Compound; System; Theory; Remark; Result
porous OSG low-k dielectric (SiCOH) with Si:CH3 = 3:2 (represented by Si27C18O45H54); reaction Si-O + H2O → Si-OH + H-O of one molecule with one Si-O bond, post-reaction structure for one scissile bond (1.61 Å, chosen for a low TS), attacked Si center bound to 4 O, leaving-group O to 2 Si at 148° to the scissile bond; r²SCAN+rVV10; the glass is a bond-switching model; "distance between the attacked Si and the leaving O 3.06 Å; distance between the attacked Si and the O of the molecule 1.62 Å; internuclear distance r from the transferred H to the O of the attacking molecule 3.06 Å; leaving O–transferred H separation 0.98 Å"
amorphous Al2SiO5; reaction Si-O + NH3 → Si-NH2 + H-O of one molecule with one Si-O bond, at one 1.66 Å bond picked as typical, with the attacked Si bonded to 4 O, and the leaving O to 1 Si and 2 Al at angles of 106° and 116° to the bond, with the molecule beside it, before it reacts; r²SCAN+rVV10; "a learned potential made the glass; other bonds change too"; "distance between the attacked Si and the leaving O 1.68 Å; distance between the attacked Si and the N of the molecule 3.51 Å; internuclear distance r from the transferred H to the N of the attacking molecule 1.03 Å; leaving O–transferred H separation 2.77 Å"
F-doped silicon oxide (SiOF) with 7 at.% F (amorphous Si36F8O68 model); reaction Si-O + HCl → Si-Cl + H-O of one molecule with one Si-O bond, post-reaction structure for one scissile bond (1.62 Å, chosen for a low TS), attacked Si center bound to 4 O, leaving-group O to 2 Si at 131° to the scissile bond; r²SCAN+rVV10; the glass is a bond-switching model; "distance between the attacked Si and the leaving O 2.93 Å; distance between the attacked Si and the Cl of the molecule 2.05 Å; internuclear distance r from the transferred H to the Cl of the attacking molecule 2.43 Å; leaving O–transferred H separation 0.97 Å"
phosphosilicate glass with one P to eight Si (modelled as Si32P4O74); reaction Si-O + NH3 → Si-NH2 + H-O of one molecule with one Si-O bond, at one 1.65 Å bond picked for a low transition state, with the attacked Si bonded to 4 O, and the leaving O to 1 P and 1 Si at an angle of 153° to the bond, in the product; r²SCAN+rVV10; the glass is a bond-switching model; "distance between the attacked Si and the leaving O 3.77 Å; distance between the attacked Si and the N of the molecule 1.67 Å; internuclear distance r from the transferred H to the N of the attacking molecule 3.45 Å; leaving O–transferred H separation 0.99 Å"